formula; symmetry; case; functional; net spin moment of the cell [μB]; largest spin moment on one atom [μB]
CrF6La; Fm-3m; Cl_{F}, 1 in 24; MGGAC; 12; 2.856